First-principles data

Q: What does r2SCAN meta-GGA give for Mg2Pd8Te (Immm)?
A: The mean Bader charge (Mg) is 1.60 e, the mean Bader charge (Pd) is -0.46 e and the mean Bader charge (Te) is 0.46 e.

Task: estimate the r2SCAN+rVV10 result for baylissite (K2Mg(CO3)2·4H2O).
Answer: mean Bader charge (K) 0.89 e, mean Bader charge (Mg) 1.77 e, mean Bader charge (H) 0.64 e, mean Bader charge (C) 2.35 e and mean Bader charge (O) -1.33 e